formula & symmetry & case & theory & remark & lower end of the stable charge-state range [e] \\
\hline
rock-salt magnesium oxide & - & Se dopant on an O site & r²SCAN with HSE06 band edges & a further charge may be stable & 0.00 \\
diamond cubic silicon & Fd$\bar{3}$m & substitutional Ba & DD-RSH-CAM & a charge may not be stable & -2 \\
Pb$_2$ZrTiO$_6$ (PZT 50/50) & R3m & interstitial As & DD-RSH-CAM & a lower state may be missing; the guest may have taken a host atom's site; a further charge may be stable; this method missed its lab check & -3 \\
4H-silicon carbide & - & Ca dopant on a Si site, on the 2a site with 4 C neighbours at a mean 1.88 Å & DD-RSH-CAM & a further charge may be stable & -2 \\
2H-molybdenum diselenide & - & Na dopant on a Mo site & DD-RSH-CAM & a charge may not be stable; a further charge may be stable & -2 \\
GeSi3 & P-4m2 & Sr on Ge's site, an ordered alloy & DD-RSH-CAM & a charge may not be stable; this method missed its lab check & -2 \\
h-boron nitride & - & Sb dopant on a B site & r²SCAN+rVV10 with HSE06 band edges & - & -2 \\
zinc-blende CdS & F-43m & C on S's site & HSE06 hybrid DFT & a further charge may be stable; a charge may not be stable & -2 \\
YAl$_3$N$_4$ & Cm & interstitial Ni, an ordered alloy & r²SCAN with HSE06 band edges & a lower state may be missing; a further charge may be stable & 0.00 \\
monoclinic hafnium oxide & P2$_1$/c & interstitial Ar & DD-RSH-CAM & the carriers may be the host's own; a lower state may be missing; a charge may not be stable; a further charge may be stable; this method missed its lab check & -1 \\
hexagonal lanthanum oxide & - & Sc dopant on a La site & HSE06 hybrid DFT & - & -2 \\
diamond-cubic germanium & Fd$\bar{3}$m & interstitial Zn & r²SCAN with HSE06 band edges & a lower state may be missing; this method missed its lab check & 0.00 \\